{"formula": "the gas-phase dissociative electron attachment e⁻ + AuCl(NH3) → Au(NH3)⁻ (as loosely held pieces) + Cl", "xc": "ωB97M-V//ωB97X-D3(BJ)", "remark": "not checked against measurements; unsure, as CCSD(T) disagrees", "thermochemical threshold energy at 0 K [eV]": 2.71}
{"formula": "isolated neutral Co–Cd atom pair", "case": "spin-polarized (unrestricted), lowest state found", "xc": "scalar-relativistic MP2", "remark": "unlike r2SCAN's", "net number of unpaired spins (1 Å apart)": 3, "net number of unpaired spins (1.5 Å apart)": 3, "net number of unpaired spins (1.6 Å apart)": 3}
{"formula": "surface decomposition of SiBr3I* to SiBr2I* + Br* on the Si termination of TiSi2(111) in the C54 phase", "xc": "harmonic transition-state theory on RPBE//rev-vdW-DF2", "remark": "the reactant is unbound in this method, so this means little", "log10 of the forward rate constant in s⁻¹ (200 °C)": 7.5, "log10 of the forward rate constant in s⁻¹ (300 °C)": 8.4, "log10 of the forward rate constant in s⁻¹ (400 °C)": 9.0}
{"formula": "CsCl-type ruthenium monoaluminide", "xc": "r2SCAN with spin–orbit coupling", "remark": "not checked against measurements", "ballistic conductance per area (across the (001) plane) [×10¹⁵ S/m²]": 1.25, "ballistic conductance per area (across the (110) plane) [×10¹⁵ S/m²]": 1.33, "ballistic conductance per area (across the (111) plane) [×10¹⁵ S/m²]": 1.35, "ballistic conductance per area (mean over all planes) [×10¹⁵ S/m²]": 1.31}
{"formula": "reaction MoH2Cp2(g) + 10 O2(g) → Mo(s) + 10 CO2(g) + 6 H2(g)", "xc": "optB88-vdW//rev-vdW-DF2", "remark": "this method missed its lab check, putting depositions too far uphill", "electronic reaction energy [eV]": -40.76, "reaction free energy with each gas at 1 bar (200 °C) [eV]": -44.01, "reaction free energy with each gas at 1 bar (300 °C) [eV]": -44.56, "reaction free energy with each gas at 1 bar (400 °C) [eV]": -45.13}
{"formula": "[Fe(C3H4N2)2(H2O)4]3+ cation in aqueous media", "case": "octahedral, sextet, ligand bound by 2 ring N, protonated at ring N ×2; ligand, in any protonation state: pyrazole", "xc": "ωB97M-V/SMD//B3LYP-D4 with 12 explicit outer waters", "total intrinsic atomic orbital charge on the outer waters [e]": 0.76}
{"formula": "ZnTe", "sg": "F-43m", "case": "Si on Zn's site, with the pure elements as reservoirs", "xc": "HSE06 hybrid DFT", "remark": "not checked against measurements", "formation energy with Fermi level in mid gap [eV]": 2.92, "most stable charge with Fermi level in mid gap [e]": 0.00, "formation energy with Fermi level at valence band top (charge +2) [eV]": 0.87, "formation energy with Fermi level at valence band top (charge +1) [eV]": 1.87, "formation energy with Fermi level at valence band top (charge 0) [eV]": 2.92, "formation energy with Fermi level at valence band top (charge -2) [eV]": 7.50}
{"formula": "amorphous SiO2 surface with 4.1 fluorine atoms per square nanometer", "case": "etch step (*O)2SiF2 + CF4(g) → (*O)SiF3 + *OCF3 (CF4 breaking the Si-O back bond), central Si with r(Si–F) = 1.56, 1.58 Å and r(Si–O) = 1.60, 1.61 Å before reaction, scissile bond 1.61 Å, A_cell = 1.45 nm²", "xc": "rev-vdW-DF2//r2SCAN+rVV10", "remark": "r2SCAN+rVV10 missed its lab check on barriers; one patch of a glass that a learned potential made; one site of one small amorphous model; the surface is metastable, as it has a lower form", "activation barrier (from the adsorbed state) [eV]": 3.03, "transition-state energy (relative to the separated reactants) [eV]": 2.79, "reverse barrier [eV]": 2.63, "overall barrier (largest rise from any state to a later one) [eV]": 3.03}
{"formula": "hafnium zirconate", "sg": "Pc", "case": "copper replacing hafnium (Cu_Hf), polar orthorhombic phase, Hf and Zr in alternate (001) planes, charge 0, spin 3/2, about C1 symmetry, nucleus: Hf with 7 O at 2.01 to 2.36 Å, 4.01 Å from the atom with the most spin", "xc": "r2SCAN on HSE06 geometries", "remark": "a lower, rearranged state exists", "net spin on the atom (in its Voronoi cell) [electrons]": -0.010}
{"formula": "copper", "sg": "Fm-3m", "case": "Ga_Cu at the unstable stacking fault along the 1/2[1-10] slip path on (110)", "xc": "r2SCAN meta-GGA", "Bader charge of Ga (on the site nearest the fault plane) [e]": 0.26, "distance from Ga to its nearest atom (on the site nearest the fault plane) [Å]": 2.346, "Bader charge of Ga (far from the fault) [e]": 0.27, "distance from Ga to its nearest atom (far from the fault) [Å]": 2.548, "relaxation volume (far from the fault) [Å³]": 2.8}
{"formula": "gaseous PH(OMe)", "case": "name: hydrido(methoxo)phosphorus", "xc": "binary-encounter-Bethe (BEB) theory on Hartree-Fock orbitals with an ωB97M-V threshold", "remark": "not checked against measurements", "peak total electron-impact ionization cross section [Å²]": 8.00, "electron energy at the peak of the ionization cross section [eV]": 74}
{"formula": "amorphous In-Ga-Zn oxide (In:Ga:Zn = 1:3:2)", "case": "O atom (neighbours Ga at 1.88 Å (which has 5 O), Zn at 1.91 Å (4 O), Ga at 2.00 Å (5 O), In at 2.19 Å (6 O)), defect-free, quenched sample 3, 1 eV broadening, energy scale calibrated to ZnO's measured peak", "xc": "r2SCAN with half a core hole", "remark": "such values missed their lab check; a learned potential made the glass", "onset of the O K-edge absorption (where the cross-section reaches 0.25 Mb) [eV]": 533.02, "centroid of the O K-edge absorption (over 528 to 548 eV) [eV]": 539.45, "peak energy of the O K-edge absorption (1st of 3 peaks) [eV]": 536.0, "peak energy of the O K-edge absorption (2nd of 3 peaks) [eV]": 537.6, "peak energy of the O K-edge absorption (3rd of 3 peaks) [eV]": 541.2}